First-principles data

| Compound | Space group | Case | Method | Remark | Result |
|---|---|---|---|---|---|
| monoclinic hafnium(IV) oxide | - | complex formed by an O vacancy and a Lu-for-Hf substitution, on O bonded to 3 Hf at 2.08 Å on average, magnetization 0 μB per cell at charge -1 and 1 μB per cell at charge -2 | HSE06 | the pair isn't bound at some charges; from an extrapolated curve; such values missed their lab check | E_rel (q = -2, from the q = -1 geometry) 0.71 eV; Huang–Rhys factor S for relaxation in charge state -2 from the geometry of charge state -1 17 |
| nitrogen on the oxygen site near the interface of a-Al2O3 on a-InGaZn4O7 | - | 5.2 Å deep in the a-Al2O3 layer measured from interface 1, bonded to 3 Al | HISS | one site in one model; shallow levels aren't counted | stable charge state at the VBM of amorphous InGaZn4O7 1 e; equilibrium defect charge in the n-type limit, EF = EC of amorphous InGaZn4O7 -1 e |
| tetragonal lead(II) titanate | - | Cd-for-Ti substitution, atoms exchanged with reservoirs of the pure elements | HSE06 | a hybrid suits this metal reservoir poorly; not checked against measurements | formation energy for EF in the middle of the band gap 6.76 eV; energetically most favorable charge state, Fermi level halfway between VBM and CBM -2 e; formation energy in the 0 charge state with the Fermi level at the valence band maximum 9.28 eV; formation energy in the -2 charge state with the Fermi level at the valence band maximum 9.88 eV |
| initial complex of Rh(CH3)Cl2 with Al(CH3)3 on the gas-phase ligand-exchange pathway to Rh(CH3)2Cl + Al(CH3)2Cl | - | S = 1 | ωB97X-D3(BJ) | - | Al-Cl bond distance (bond that forms during the reaction) 3.75 Å; Al-Cl MBO (bond formed on reaction) 0.00 |
| reaction Al(CH3CH(CH2)CH3)3* → Al(CH3CH(CH2)CH3)2* + CH3CH(CH2)CH3* on Al-terminated RuAl(100) precovered with 1.9 (EtCp) per nm² | - | 1.61 nm² of surface per periodic cell | harmonic transition-state theory on RPBE//rev-vdW-DF2 | the layer rearranges into a lower form than its reference; counts from the reactant's rearranged layer; the top may be too high, as its layer is in a higher form than the reactant's; the search may have missed a lower arrangement of the layer; may be too fast, as any rise to the separated fragments isn't counted; the reactant is unbound in this method, so this means little | lg(k_fwd/s⁻¹) at 200 °C -5.7; lg(k_fwd/s⁻¹) at 300 °C -2.8; lg(k_fwd/s⁻¹) at 400 °C -0.7 |
| product complex of the gas-phase ligand exchange Sb(N(CH3)2)3 + AlH3 → SbH(N(CH3)2)2 + AlH2(N(CH3)2) | - | total electron spin 0 | ωB97M-V//ωB97X-D3(BJ) | not checked against measurements | relative enthalpy at 298 K (vs. separated reactants) -223.5 kJ/mol |
| cubic yttrium sesquioxide | - | complex formed by a Zr-for-Y substitution and an Al-for-Y substitution, charge 0, spin 1/2, on the Y site with 6 O at a mean 2.28 Å and the Y site with 6 O at a mean 2.28 Å, about C1 symmetry, nucleus: Zr with 6 O at 2.01 to 2.23 Å, part of the defect, 6.01 Å from the atom with the most spin | r²SCAN on HSE06 geometries | hardly checked against measurements for such a metal; the isotropic part lacks core polarization; in a test radical the isotropic part was over 25% off the all-electron value | ⁹¹Zr dipolar hyperfine term T (A∥ = a_iso + 2T) -0.03 MHz |
| bare Pt(111) | - | reaction Ti(NMe2)4 → Ti(NMe2)3* + NMe2* (dissociative adsorption), 1.07 nm² cell | r²SCAN+rVV10 | this method missed its lab check on barriers; a higher saddle may lie on the way; its electronic state is in doubt; other bonds change too; the saddle covers only a later part of the step | Ea (relative to the adsorbed state) 0.64 eV; ΔETS with reactants at infinite separation as reference -2.93 eV; effective energy barrier (largest climb from any state to any later state on the path) 0.64 eV |
| amorphous In-Ga-Zn oxide (In:Ga:Zn = 2:1:3) | - | Zn atom (bonded to 5 O; 2.44 Å from the defect) at interstitial H (charge -1; as a hydroxyl; nearest metals Zn at 2.4 Å, Ga at 2.4 Å, Zn at 2.4 Å, Zn at 2.7 Å and Ga at 3.1 Å) | r²SCAN | such values missed their lab check; a learned potential made the glass; it may ionize in a larger cell; metals trap two of the electrons, and in HSE06 such forms are almost never as stable as charge +1 | ⁶⁷Zn quadrupole coupling C_Q (eQV_zz/h) -9.7 MHz; asymmetry parameter of the nuclear quadrupole interaction 0.87 |
| 4H-carborundum | - | complex formed by a native C interstitial and a Sc-for-Si substitution, 4H, Q = -1, Si–C bonds of 1.88–1.89 Å (4 bonds) at the Si site and 1.89 Å (4 bonds) at the C site | r²SCAN | - | net Bader charge of one carbon atom located 1.1 Å from the centre of the defect -1.22 e; net Bader charge of one carbon atom located 1.5 Å from the centre of the defect -1.48 e; C Bader charge averaged over 2 atoms located 2.3 Å from the center of the defect -2.64 e; net Bader charge of one silicon atom located 2.7 Å from the centre of the defect 2.73 e; net Bader charge of one silicon atom located 2.8 Å from the centre of the defect 2.76 e; Si Bader charge averaged over 2 atoms located 2.9 Å from the center of the defect 2.74 e |
| HF attack on a Ti(OH)3-OTi(OH)3 cluster representing TiO2 with Ti–O bond rupture in aqueous medium | - | microsolvated with 1 extra explicit H₂O, c(etchant) = 1 mol L⁻¹, new group adds to the metal first | PBE0-D3(BJ)/SMD//B3LYP-D4 | this method missed its lab check; the metal has fewer neighbors than in many solids, so may react far more easily than its film; the metal may hold too few waters; ωB97M-V's barriers on metals are below measured ones; forms with a further bridge, which can be much lower, were left out | overall free-energy barrier ΔG‡ (25 °C, largest climb from the reactants or any earlier minimum) 56.5 kJ/mol; base-10 logarithm of the per-bond Eyring rate in s⁻¹ at 25 °C and an etchant concentration of 1 mol L⁻¹ 2.9 |
| diffusion of the pair of substitutional Si and a vacancy on Ti sites along the Σ5 (310)[001] symmetric tilt grain boundary in rock-salt TiN | - | - | RPBE | not checked against measurements | E_seg relative to the same defect in bulk TiN (negative = bound) -1.15 eV |
| HfSi2 | Cmcm | free-standing 0.58 nm diameter [100] nanowire, 6 atoms per repeat, as Hf2Si4, 300 K, current along the wire | PBEsol on rescaled r²SCAN geometries | not checked against measurements | ballistic conductance for a Fermi level shift of -0.2 eV 4.69 G₀; ballistic conductance for a Fermi level shift of -0.1 eV 3.85 G₀; ballistic conductance for a Fermi level shift of +0.1 eV 2.82 G₀; ballistic conductance for a Fermi level shift of +0.2 eV 2.17 G₀ |
| anatase TiO2 co-doped with 1 In on Ti and 1 F on O sites per 16 formula units | - | most stable configuration found, fully relaxed cell, orthorhombic Pmm2, parent anatase axes with a ≤ b | LDA | the same calculation in PBEsol on the r2SCAN+rVV10 structure missed its lab check | optical relative permittivity parallel to a 6.35; ε∞ along b 6.61; optical dielectric constant along the c axis 6.01 |
| heavily vanadium-doped ZnO (P63mc, 2.78% of the zinc replaced, 1.2×10²¹ dopant atoms/cm³) | - | periodically repeated neutral dopants, lattice constants fixed at the undoped r2SCAN values, no SOC | LAK on r²SCAN geometries | not checked against measurements | computed average position of the spin-majority impurity-derived gap band with respect to the valence band top 1.28 eV; computed bottom of the majority-spin impurity band in the band gap, measured from the valence band maximum 1.27 eV; computed in-gap impurity band (IB) upper edge for majority spin (VBM = 0) 1.30 eV; electron filling of the in-gap majority-spin dopant band 100 %; in-gap IB weight on V (majority spin, ↑) 80 %; projection of the spin-up (majority) in-gap impurity band onto the atoms adjacent to V 13 % |
| amorphous GaZnO_x (Ga/Zn = 1/5) | - | O atom (bonded to 4 Zn; 3.13 Å from the defect) at an O vacancy (charge +2; the missing O was bonded to 1 Ga and 3 Zn; nearest metals Zn at 2.3 Å, Zn at 2.4 Å, Zn at 2.5 Å, Ga at 3.1 Å and Zn at 3.4 Å) | r²SCAN | not checked against measurements; a learned potential made the glass; includes a lasting rearrangement of the glass; without the cell's charged background, about 0.2 eV higher per unit of positive charge; with the core hole its sign may differ | initial-state oxygen 1s core-electron binding energy minus its mean value in the film without defects 0.28 eV; initial-state oxygen 1s core-electron binding energy minus that of the same atom without the defect 0.26 eV |
| a-In–Ga–Zn–O with cation ratio In:Ga:Zn = 1:1:2 | - | O atom (bonded to 1 In and 3 Zn; 3.35 Å from the defect) at an O vacancy with one H 2.4 Å away (charge -1; as H on metal; the missing O was bonded to 1 In, 1 Ga and 2 Zn; the metals nearest to the vacant site are Zn at 1.5 Å, Zn at 1.6 Å, In at 2.0 Å, Ga at 3.0 Å and Ga at 3.6 Å) | LAK on r²SCAN geometries | such values missed their lab check; a learned potential made the glass; it may ionize in a larger cell; metals trap two of the electrons, and in HSE06 such forms are almost never as stable as charge +1; includes a lasting rearrangement of the glass | NQCC C_Q for ¹⁷O 1.66 MHz |
| amorphous InZnO_x (In/Zn = 1/2) | - | Zn atom (bonded to 5 O; 3.95 Å from the defect) at an O vacancy (charge 0; the missing O was bonded to 3 Zn; nearest metals Zn at 1.5 Å, Zn at 1.7 Å, Zn at 1.7 Å, Zn at 2.9 Å and Zn at 3.2 Å) | LAK on r²SCAN geometries | such values missed their lab check; a learned potential made the glass; the sign means little, as η is near 1 | ⁶⁷Zn quadrupole coupling C_Q (eQV_zz/h) 12.5 MHz |
| single Hf atom on free-standing monolayer 1H-WSe2 with one Se of the top layer substituted by O | - | - | RPBE on r²SCAN+rVV10 geometries | not checked against measurements; the top is a crossing of two electronic states; a trap on the path costs more to leave; from below, a trap on the path costs more to leave; the highest hop lies on one face, not in the crossing | through-layer migration barrier for an atom landing on the upper face, relative to its landing site 1.92 eV; Eb(bottom→top) through the sheet, referenced to the landing site 0.23 eV |
| H interstitial in amorphous Sn-Zn-O (Sn:Zn = 1:2) | - | site-averaged | HSE06 | a learned potential made the glass; not checked against measurements | minimum one-hop energy barrier, proton to another O atom, q = +1 0.63 eV |
| alpha-aluminum(III) oxide | R-3c, No. 167 | complex formed by an Y-for-Al substitution and an Y-for-Al substitution, charge +1, spin 1/2, about C1 symmetry, nucleus: O with 2 Al at 1.87 to 1.95 Å and 2 Y at 2.13 to 2.24 Å, 2.23 Å from the atom with the most spin | HSE06 | - | isotropic ¹⁷O hyperfine constant A_iso -59.6 MHz; electron–nuclear dipolar coupling constant T for ¹⁷O (A∥ = A_iso + 2T) -48.5 MHz; nuclear quadrupole coupling constant of ¹⁷O -4.69 MHz; nuclear quadrupole coupling asymmetry η 0.78; Voronoi spin population of the atom 0.288 electrons; net s-electron spin within the atom's projector augmented-wave sphere 0.009 electrons |
| SnCl3(CF3COCHCOCF3) + e⁻ → SnCl3 + [CF3COCHCOCF3]⁺ (rearranged) + 2 e⁻, gas phase | - | hfac: hexafluoroacetylacetonato | r²SCAN-D4//ωB97X-D3(BJ) | not checked against measurements | 0 K thermochemical threshold energy 13.01 eV |
| initially clean asymmetric-dimer Ge(100)-p(2×2) with HCl added to a coverage of 4.7 × 10¹⁴ cm⁻² | - | recoil ejection of Cl from the surface, momentum imparted along the outward normal to the topmost atom, Cl, held to the surface by 1 Cl-Ge bond, 1.28 nm² surface cell at 0 K | r²SCAN | Bader's method divides the host's own bonds unreliably | average QTAIM charge of the Ge atoms directly bonded to it before the impulse 0.74 e |
| quartz-type germanium(IV) oxide | - | complex formed by a P-for-Ge substitution and a N-for-O substitution, global-minimum configuration found for each charge state | HSE06 | the pair may not be bound; the supercell may bias an open shell's anisotropy; not checked against measurements | lowest diagonal component of the elastic dipole tensor in its principal axes, for charge state +1 and a Fermi level at the valence band edge (positive if it swells the crystal) -3.5 eV; middle eigenvalue of the elastic dipole tensor, charge state +1, EF at the valence band maximum (positive for lattice expansion) -2.4 eV; highest principal component of the elastic dipole tensor, P_max (charge state +1, Fermi level at the valence band maximum, positive for expansion of the host) -1.1 eV |